According to HSE06, hexagonal Ti-Al compound Ti4Al3 (P6/mmm) (+4.5% shear deformation between [1-100] and [0001]) (remark: without LO-TO splitting) has a highest optical phonon frequency at Γ of 501 cm⁻¹.
According to PBEsol, tetragonal BaMgNF (P4/nmm) has an electron effective mass of 0.50 m₀.
According to PET-OMat-S (machine-learned potential), trigonal titanium zirconium molybdenum nitride (TiZr2MoN4) (P3m1) has an isotropic shear modulus μ (Hill approximation) of 131.2 GPa, a Young's modulus (Voigt–Reuss–Hill average) of 334.8 GPa, a C11 of 405.7 GPa, a C12 of 119.5 GPa, a C13 of 167.4 GPa and a C33 of 558.6 GPa.
At the r2SCAN level, Pd4NiAu (P4/mmm) (remark: without LO-TO splitting) shows a highest optical phonon frequency at Γ of 233 cm⁻¹.
At the HSEsol level, hexagonal Mg-Pd-In compound MgPd2In3 (P6/mmm) shows an electronic DOS in a window of about ±0.2 eV centered on the Fermi energy of 0.289 states/eV per atom, a C11 of 73.20 GPa, a C12 of 89.07 GPa, a C13 of 84.59 GPa, a C33 of 173.4 GPa and a C44 of 51.33 GPa.
According to r2SCAN, orthorhombic titanium tungsten germanide (TiWGe4) (F222) has an intrinsic resistivity at 300 K of 62.1 micro-ohm cm.
According to r2SCAN, rhombohedral La-Au-Mn compound LaAuMn2 (R3m) (remark: not the ground state) has a theoretical density of 7.881 g cm⁻³, a mean nearest-neighbor separation of 2.801 angstrom, an a-axis lattice constant of 4.559 angstrom, a c of 15.65 angstrom and an average distance from the Mn site to the atoms in its nearest-neighbour shell of 2.926 angstrom.
At the MVS level, tetragonal potassium lithium zinc selenide (KLiZnSe2) (I-4m2) shows a theoretical direct gap Eg,dir of 3.266 eV.
According to HISS, rhombohedral lead tin telluride (PbSnTe2) (R3m) (-2.4% [1-100] uniaxial strain) has a theoretical bandgap energy of 0.51 eV.
At the LDA level, orthorhombic Hf2Zr2CN3 (Cmmm) shows an electronic DOS in a window of about ±0.2 eV centered on the Fermi energy of 0.262 states/eV per atom.
According to r2SCAN+D3(BJ), As3AlN4 (R3m) has a formation energy of 0.17 eV atom⁻¹.
At the PET-OMAD-S (machine-learned potential) level, trigonal ordered Ga0.625Al0.375P0.625As0.375 (P3m1) shows a volume of 21.2 Å^3/atom.